HSE06 predicts that monoclinic Li<sub>2</sub>Sn(OH)<sub>6</sub>·2H<sub>2</sub>O (space group P2<sub>1</sub>/c, No. 14) has a computed layer band gap of 5.98 eV. r2SCAN predicts that a tetragonal Ho-Co-In compound Ho<sub>2</sub>CoIn<sub>8</sub>(101) slab (space group P4/mmm, No. 123) (half a plane of In termination above In and Ho) (remark: 4f moments left out) has a moment within spheres of topmost atoms (Co) of 1.30 μB. r²SCAN+rVV10 with HSE06 band edges predicts that a Te antisite on the In site in rhombohedral bismuth indium telluride (BiInTe<sub>2</sub>) (space group R3m, No. 160) (remark: further charges may be stable; The perfect crystal gains by a distortion that a defect or a carrier set off in another calculation, so it is probably unstable at 0 K, and these numbers are for the undistorted form) has a transition level above valence band (+1/0) of 0.15 eV and a transition level below conduction band (+1/0) of 0.00 eV. r2SCAN predicts that a monoclinic PdSeO<sub>4</sub>(021) slab (space group C2/c, No. 15) (O termination above half a plane of Pd and Se) has a tensile surface stress averaged over directions of 0.2 N/m. r²SCAN+U predicts that the (111) surface plane of monoclinic magnesium cobalt oxide (Mg<sub>5</sub>CoO<sub>6</sub>) (space group C2/m, No. 12) (Mg<sub>2</sub>O<sub>2</sub> termination above MgCoO<sub>2</sub>, from the bulk band edges) has an ionization energy of 4.7 eV. r2SCAN predicts that the (010) surface plane of orthorhombic yttrium germanide (Y<sub>5</sub>Ge<sub>6</sub>) (space group Cmmm, No. 65) (half a plane of Y termination above Ge) has an outer atoms move out from slab middle (Y) of -0.52 Å. r²SCAN+rVV10 gives triclinic C<sub>12</sub>H<sub>10</sub>Cl<sub>2</sub>CsN<sub>2</sub>O<sub>4</sub> (space group P-1, No. 2) a layer thickness between outermost nuclei of 13.31 Å, a layer spacing in the crystal of 11.68 Å and a shortest contact between layers of 2.38 Å. HSE06 gives F on O's site in Ba8Al10O5(BO3)12 (space group P-1) (site 2i at 0.06 0.29 0.87) a transition level above valence band (+1/-1) of 4.66 eV and a transition level below conduction band (+1/-1) of 1.59 eV.